Calculated properties

Task: estimate the HSE06 result for CaHfO3 (I4/mcm).
Answer: computed band gap 5.82 eV

Q: What does r2SCAN+U give for CsMoO(P2O7) (#14)?
A: The electron density of states mass is 27 m_e, the effective density of conduction states at 300 K is 3.4e+21 per cm³, the distance to the next conduction band of its spin is 0.00 eV, the hole mass is 5.8 m_e, the hole density of states mass is 11 m_e and the effective density of valence states at 300 K is 8.9e+20 per cm³.